First-principles data

- HgZnSe2 (Cm): GW (G₀W₀@r2SCAN) theoretical smallest valence-to-conduction band separation at the same k-point 0.87 eV, quasiparticle weight at the valence band maximum 0.72, Z_CBM 0.75, theoretical band gap with SOC 0.80 eV, theoretical direct band gap with SOC 0.80 eV